DFT results

1. η-carbide-type Zn3Zr3O: r2SCAN Zr 4d contribution to N(EF) in states per eV per Zr atom 1.11, Zn 3d contribution to N(EF) in states per eV per Zn atom 0.018, O 2p contribution to N(EF) in states per eV per O atom 0.071
2. Ga2Ca2Si (C2/m): r2SCAN electric field gradient Vzz at Si -1.45 ×10²¹ V/m², η of the EFG at Si 0.17
3. ZrCrAgS4 (P2): r2SCAN electron DOS effective mass 1.3 m_e, Nc at room temperature 3.6e+19 per cm³, energy of the next same-spin conduction band above the lowest conduction band 0.12 eV, hole mass 0.77 m_e, density of states effective mass of holes 1.3 m_e, NV (300 K) 3.9e+19 per cm³
4. LaRh4Sn (F-43m): r2SCAN interband ε2 at 3 eV 11, interband ε2 at 5 eV 11
5. YAgZn (C2/m): r2SCAN elastic constant C46 6.9 GPa
6. AuKCl2 (R-3m): r²SCAN+rVV10 electric field gradient Vzz at K -0.114 ×10²¹ V/m², η of the EFG at K 0.01, absolute value of eQV_zz/h at the potassium nucleus 0.166 MHz, maximum potassium nuclear quadrupole resonance (NQR) frequency 0.083 MHz, electric field gradient Vzz at Cl 18.2 ×10²¹ V/m², η of the EFG at Cl 0.00
7. Ru2SrAs2 (I4/mmm): r2SCAN interband ε2 at 0.5 eV 14, interband ε2 at 0.75 eV 13, interband ε2 at 1 eV 12, interband ε2 at 1.25 eV 13, interband ε2 at 1.5 eV 20, interband ε2 at 2 eV 14
8. Rh2SrBaN2 (P-4m2): r2SCAN plasma energy ħω_p 4.92 eV, √⟨v_F²⟩ 7.13 ×10⁵ m/s, product of electrical resistivity ρ and carrier mean free path λ 14.9 ×10⁻¹⁶ Ω m², lowest plasma frequency ωp 1.41 eV, highest plasma frequency ωp in any direction 5.94 eV, ρλ along the most favorable axis 10.3 ×10⁻¹⁶ Ω m²
9. NaKSb2O4 (C2): r2SCAN theoretical direct gap Eg,dir with spin-orbit coupling included 2.43 eV
10. Zn5Au2Pd2 (P-1): r2SCAN reflectance at 450 nm 51 %, reflectance at 550 nm 63 %, reflectance at 633 nm 74 %, reflectance at 650 nm 75 %
11. PaGdBa2O6 (Fm-3m): r2SCAN E above hull 44 meV per atom, E_coh per atom 6.71 eV per atom, theoretical density 7.24 g/cc, formation energy E_f calculated with spin–orbit coupling (SOC) -3.569 eV per atom
12. MnZr2 (P-3m1): r2SCAN average atomic basin volume of zirconium from Bader analysis 19.6 Å³, average atomic basin volume of manganese from Bader analysis 21.7 Å³
13. VCaSb2O8 (Cmmm): r²SCAN+U hole effective mass along b 10 m_e, c-axis hole mass mh,c 14 m_e, mh* along a 19 m_e
14. Ni2Y6Sb (Immm), Sb-121 Moessbauer spectrometry: r2SCAN average isomer shift relative to InSb 1.30 mm/s
15. Al4AgBa2Si3 (P-4m2): r2SCAN barium 5p occupation number per atom 5.9, barium 5p band centre (filled states only, Fermi level at zero) -13.85 eV, silver 4d occupation number per atom 9.8, silver 4d band centre (filled states only, Fermi level at zero) -5.59 eV, aluminum 3p occupation number per atom 2.2, aluminum 3p band centre (filled states only, Fermi level at zero) -3.93 eV
16. Ir7Ce2 (R-3m): r2SCAN cerium 5d occupation number per atom 2.4, cerium 5d band centre (filled states only, Fermi level at zero) -3.02 eV, cerium 4f occupation number per atom 1.1, cerium 4f band centre (filled states only, Fermi level at zero) -0.95 eV, iridium 5d occupation number per atom 7.8, iridium 5d band centre (filled states only, Fermi level at zero) -3.15 eV